Computed values

[PBEsol] Ca-doped tetragonal (P42/nmc) Hf0.5Zr0.5O2 with Ca on 3.12% of cation sites and compensating vacancies on 1.56% of O sites, 0 GPa, Zr16Hf15CaO63 quasirandom supercell, single configuration (remark: not checked against measurements): pseudocubic lattice parameter, shortest axis = 5.068 angstrom, middle pseudocubic lattice parameter = 5.068 angstrom, length of the longest pseudocubic cell edge = 5.163 angstrom
[HSE06] 6.25 cat.% Al-doped monoclinic (P21/c) HfO2 with charge-compensating vacancies on 1.56% of the oxygen sites and the dopants filling consecutive cation planes perpendicular to the c axis of the polar phase, Hf30Al2O63 periodic cell, no epitaxial constraint, relaxed lattice (remark: not checked against measurements): pseudocubic lattice parameter, shortest axis = 5.115 angstrom, middle pseudocubic lattice parameter = 5.147 angstrom, length of the longest pseudocubic cell edge = 5.302 angstrom
[r2SCAN] monoclinic Hf0.5Zr0.5O2 (P21/c) alloyed with Y and Ta at 12.5% and 12.5% of the metal sites, respectively, 0 GPa, Hf12Zr12Y4Ta4O64 quasirandom supercell, single configuration (remark: not checked against measurements): pseudocubic lattice parameter, shortest axis = 5.147 angstrom, middle pseudocubic lattice parameter = 5.222 angstrom, length of the longest pseudocubic cell edge = 5.323 angstrom
[PBEsol] monoclinic (P21/c) Hf0.5Zr0.5O2 with La on 3.12% of the cation sites and F on 1.56% of the anion sites, stress-free, one quasi-random Zr16Hf15LaO63F cell (remark: not checked against measurements): pseudocubic lattice parameter, shortest axis = 5.137 angstrom, middle pseudocubic lattice parameter = 5.210 angstrom, length of the longest pseudocubic cell edge = 5.299 angstrom